Calculated properties

According to DFT (r2SCAN), a Ga atom (bonded to 4 O; 3.44 Å from the defect) at interstitial H (charge -1; as a hydroxyl; nearest metals Zn at 2.5 Å, In at 2.6 Å, Zn at 2.6 Å, In at 3.0 Å and Zn at 3.0 Å) in a-InGaZnO₄ at a low density of 4.75 g/cm³ (remark: not checked against measurements; a learned potential made the glass; it may ionize in a larger cell; metals trap two of the electrons, and in HSE06 such forms are almost never as stable as charge +1; without the cell's charged background, about 0.2 eV higher per unit of positive charge; with the core hole its sign may differ) has an initial-state contribution to the Ga 1s binding energy shift from the average over Ga atoms in the defect-free film of -0.44 eV and a ΔEB(Ga 1s, initial state) with respect to the same site in the defect-free cell of -0.53 eV.
At the DFT (r2SCAN) level, a Ga atom (bonded to 4 O; 3.78 Å from the defect) at interstitial H (charge -1; as a hydroxyl; nearest metals Ga at 2.4 Å, Ga at 2.7 Å, Ga at 2.8 Å, Ga at 2.9 Å and Ga at 3.1 Å) in amorphous-phase Ga₂O₃ (remark: not checked against measurements; a learned potential made the glass; metals trap two of the electrons, and in HSE06 such forms are almost never as stable as charge +1; without the cell's charged background, about 0.2 eV higher per unit of positive charge; with the core hole its sign may differ) shows an initial-state contribution to the Ga 1s binding energy shift from the average over Ga atoms in the defect-free film of 0.14 eV and a ΔEB(Ga 1s, initial state) with respect to the same site in the defect-free cell of 0.01 eV.